Calculations on Nb<sub>3</sub>Be<sub>3</sub>B [Cmcm, #63] with r2SCAN meta-GGA yield a cell volume per atom of 12 A^3/atom. Calculations on Sr<sub>16</sub>ErSc<sub>15</sub>O<sub>40</sub> [Cm, #8] with r2SCAN meta-GGA yield a density ρ of 4.56 g cm⁻³ and an energy above the lowest-energy combination of other phases of 76 meV atom⁻¹. With r2SCAN meta-GGA, we obtain for Gd<sub>3</sub>InSi [Cmmm, #65] a shear elastic modulus of 37 GPa and a Young's modulus of 93 GPa. With r2SCAN meta-GGA, we obtain for Th<sub>2</sub>AuGa<sub>3</sub> [P-6m2, #187] an E<sub>form</sub> of -0.7 eV/atom. With r2SCAN meta-GGA, we obtain for SrMn2P2 [I4/mmm] a cell volume per atom of 20 A^3/atom. Calculations on the (10-11) surface of Nb3Mo3Al2 [R32] with r2SCAN meta-GGA yield an adsorption energy of H<sub>2</sub>O calculated with the r²SCAN functional of -0.92 eV, an adsorption energy of NH<sub>3</sub> calculated with the r²SCAN functional of -1.12 eV and a r²SCAN relative adsorption energy ΔΔE_ads(H<sub>2</sub>O − NH<sub>3</sub>) of 0.199 eV. Calculations on Rb2MoSe4 [Pnma] with r2SCAN+rVV10 yield a net magnetic moment μ of 0.0 Bohr magnetons per atom. With an estimate of Ce³⁺'s light (r2SCAN+U ΔSCF and a learned potential's force constants, scaled to measurement), we obtain for triclinic NaSrCaSi4O10F [P-1, #2] (site: Sr) an estimated Ce³⁺ 5d→4f emission energy of 3.48 eV. With band alignment (HSE06, as a correction to r2SCAN+rVV10), we obtain for the Sr<sub>2</sub>Cu<sub>2</sub>CoO<sub>2</sub>S<sub>2</sub>(105) surface [I4/mmm, #139] (remark: about 0.5 eV more on a face of like energy) a conduction-band discontinuity with respect to InP (HSE06 hybrid functional, lowest-energy surface) of 2.32 eV. Calculations on the L21 Co<sub>2</sub>FeSn(110) surface with RPBE (remark: on (110), nearest to Co) yield an activation barrier E<sub>a</sub> for dissociating gaseous H<sub>2</sub> on the surface, calculated with the RPBE functional of 0.18 eV and an E<sub>TS</sub> for H<sub>2</sub> dissociation in RPBE of 0.18 eV. Calculations on Sr<sub>19</sub>In<sub>9</sub>N<sub>9</sub> [C2/m, #12] with r2SCAN+rVV10 yield a density ρ of 4.74 g cm⁻³, an energy above the lowest-energy combination of other phases of 15 meV atom⁻¹, a cohesive energy per atom of 3.50 eV/atom and a density of states at the Fermi level of 0.16 per eV per atom. With r2SCANh, we obtain for Cu<sub>24</sub>Ta<sub>7</sub>NbSe<sub>32</sub> [P-43m, #215] a theoretical bandgap energy of 2.3 eV. Calculations on Li<sub>2</sub>Au<sub>4</sub>In<sub>3</sub> [C2/m, #12] with r2SCAN meta-GGA yield a cell volume per atom of 18 A^3/atom. Calculations on a neutral vacant O site (VO) in barium zincate [P3<sub>1</sub>21, #152] with r2SCAN with the RPA's correction yield a formation energy of a neutral vacancy of the highest-electronegativity element, including the random phase approximation correction of 4.80 eV. Calculations on Ti<sub>4</sub>MoCo [Cmmm, #65] with DFT (PBEsol) yield a bulk modulus of 153 GPa. With r2SCAN+rVV10, we obtain for LuCoIn<sub>4</sub>Sn [P4/mmm, #123] an E<sub>form</sub> of -0.2 eV/atom.